NaTl₂CrCl₆ in P-3m1, #164 by vdW-DF => net magnetic moment μ 0.3 μ_B/atom
UCoP₂ in P4/nmm, #129 by DFT-PBEsol => net magnetic moment μ 0.3 μ_B/atom
Fe₃Pt₄Ni₂(100) slab in C2/m, #12, 7.8 Å slab by DFT-r2SCAN => net magnetic moment μ 1.4 μ_B/atom
SrMnSi(100) slab in P4/nmm, #129, 3.9 Å slab by DFT-HSE06 => net magnetic moment μ 1.4 μ_B/atom